Simulation summary

Within r2SCAN+rVV10, the (100) facet of cobalt platinum telluride (CoPtTe₄) (P2/m, #10) (terminated by 2 Te over CoPt) is found to have a surface relaxation Δz of the outer Te atoms (relative to the slab center, outward positive) of 0.03 Å.

The (101̄0) facet of sodium cobalt sulfide (Na₆CoS₄) (P6₃mc, #186) (terminated by Na over 2 Na) was studied in r2SCAN meta-GGA, where its surface energy equals 0.4 J m⁻².

V_Se in Cu₂MgSiSe₃S (Cm, #8) (Wyckoff position 2a (0.64, 0, 0.23)) was studied in r2SCAN with HSE06 band edges, where its photoluminescence linewidth at 300 K for recombination of a conduction-band electron with the defect in charge state +2 equals 0.41 eV.

Within r2SCAN+rVV10, the (100) surface of C17H9Cl2NO3Pb (P-1) (ending in H over Cl) is found to have a surface relaxation Δz of the outer H atoms (relative to the slab center, outward positive) of -0.33 Å.

Within r2SCAN with HSE06 band edges, copper vanadium selenide (Cu₃VSe₄) (P4̄3m, #215) is found to have a p-type doping limit above the VBM of -0.66 eV and an n-type Fermi-level limit below the conduction band edge of 0.08 eV.

Gd on Cu's site in Cu2ZnGeTe4 (I-4) (site 2c at 0 0.5 0.25, in the growth that favours it most) was studied in r2SCAN+rVV10 with HSE06 band edges (remark: further charges may be stable), where its formation energy for E_F in the middle of the band gap equals 2.18 eV.

V_Si in Cu₂MgSiTe₃S (Cm, #8) was studied in HSE06 hybrid DFT (remark: further charges may be stable), where its (0/2+) transition level above the valence band equals 0.30 eV, its (0/2+) transition level below the conduction band equals 1.42 eV, its (−/0) acceptor level above the valence band equals 0.60 eV, its (−/0) acceptor level below the conduction band equals 1.12 eV, its (2−/−) double acceptor level above the valence band equals 1.06 eV and its (2−/−) double acceptor level below the conduction band equals 0.66 eV.

The (112) facet of lanthanum platinum germanide (LaPtGe) (I4₁md, #109) (terminated by Pt over La) was studied in r2SCAN meta-GGA, where its work function Φ equals 3.6 eV.

N on O's site in HfAs2O7 (P21/c) (site 4e at 0.46 0.07 0.36, in the growth that favours it most) was studied in r2SCAN with HSE06 band edges (remark: further charges may be stable), where its formation energy for E_F in the middle of the band gap equals 4.30 eV.

The (110) facet of Cu₂ZnSiTeSe₃ (Cm, #8) (terminated by a half-occupied layer of Zn over Te, from the bulk band edges) was studied in r2SCAN meta-GGA, where its ionization potential equals 4.4 eV.

Within r2SCAN meta-GGA, the (10-11) surface of EuMn2As2 (P-3m1) (ending in Mn over As) is found to have a mean surface energy γ of 0.64 J m⁻² and a directionally averaged mean tensile surface stress f of 0.0 N/m.

Li_Zn in ordered Mg₀.₅Zn₀.₅Se (P4̄m2, #115) was studied in r2SCAN+rVV10 with HSE06 band edges (remark: further charges may be stable), where its photoluminescence linewidth at 300 K for recombination of a conduction-band electron with the defect in charge state 0 equals 0.42 eV.

The (101̄) facet of Bi₄Sb₃Te (Pm, #6) (terminated by SbTe over 2 Bi) was studied in r2SCAN+rVV10, where its work function Φ equals 4.3 eV.

Within r2SCAN meta-GGA, the (101̄) facet of yttrium tantalum nitride (YTa₃N₆) (P2₁/m, #11) (terminated by N over Ta, from the bulk band edges) is found to have a conduction band minimum below the vacuum level of 4.3 eV.

Within r2SCAN+rVV10, the (001) surface of Bi3O2Se3 (I4/mmm) (ending in Se over Bi) is found to have a surface energy of 0.3 J m⁻².

Within r2SCAN+U, the (010) facet of strontium chromium fluoride (SrCrF₆) (C2/m, #12) (terminated by 2 F over SrCrF₂) is found to have a calculated surface gap of 0.81 eV.

The (111) facet of sodium lithium barium nitride (Na₁₄LiBa₁₄N₆) (Fm3̄m, #225) (terminated by 3 Na over Ba and, on the other side, terminated by 3 Na over 3 Na and Ba) was studied in r2SCAN meta-GGA, where its mean surface energy γ equals 0.20 J m⁻² and its directionally averaged mean tensile surface stress f equals 0.1 N/m.

Within r2SCAN meta-GGA, the (001) surface of La2MgPt4Si3 (P-4m2) (ending in Pt over La) is found to have a work function Φ of 3.9 eV.

The (10-11) surface of CsTbS2 (R-3m) (ending in half a plane of Cs over S, from the bulk band edges) was studied in r2SCAN+rVV10 (remark: 4f levels left out), where its ionization potential equals 4.2 eV.

Fe_Zn in ZnAlPSe (R3m, #160) was studied in r2SCAN with HSE06 band edges (remark: further charges may be stable), where its unpaired electron number in the q = +1 state equals 5, its unpaired electron number in the q = 0 state equals 4 and its unpaired electron number in the q = -1 state equals 3.

Within r2SCAN with HSE06 band edges, F vacancy in MgF2 (Pbcn) is found to have a (0/+) donor level above the valence band of 7.17 eV, a (0/+) donor level below the conduction band of 2.49 eV, a (−/0) acceptor level above the valence band of 8.47 eV and a (−/0) acceptor level below the conduction band of 1.20 eV.

Within r2SCAN+rVV10, the (001) facet of ZnIn₂Te₃Se (P1, #1) (terminated by a half-occupied layer of In over Te, from the bulk band edges) is found to have an ionization potential of 5.4 eV.

Within r2SCAN meta-GGA, the (010) facet of RuP₂O₇ (P1̄, #2) (terminated by O over O, from the bulk band edges) is found to have an ionization potential of 8.7 eV.

The (101̄1) facet of barium calcium telluride (BaCa₂Te₃) (P3̄m1, #164) (terminated by a half-occupied layer of Ba over Te, from the bulk band edges) was studied in HSE06 hybrid DFT, where its ionization potential equals 4.3 eV.